First-principles data

[HSE06] NaAgAl2F8 in Amm2: ΔHf = -3.17 eV per atom
[PBEsol] Zr5CSb3 in P63/mcm, (10-10)-oriented surface: work function Φ = 4.20 eV